DFT results

compound; space group; system; functional; computed band gap [eV]
Ga2Al5Sb7; R3m; (0001) in-plane biaxial strain of +2%; DFT-r2SCAN; 0.53
BaZnSn3; I4mm; -; DFT-r2SCAN; 0.00
NbMoCr3C2; Cm; -; DFT-HSE06; 0.00
Cu4Si2SeSTe4; Cm; -; DFT-r2SCAN; 0.00
BaSr3Pt4Te4; C2/m; +1% strain along the [010] axis, no transverse cell relaxation; SG4; 0.00
CrCo2Ni9; P4/mmm; -; HISS; 0.00
Y2MnNi4As3; P-4m2; -; PBEsol+DMFT; 0.00
Hf2Cu2GaSiAs2; P-4m2; -; DFT-HSE06; 0.00